At the r2SCAN meta-GGA level, the (001) surface of La2MgIn8 (P4/mmm) (ending in Mg over 2 In) shows a work function of 3.43 eV.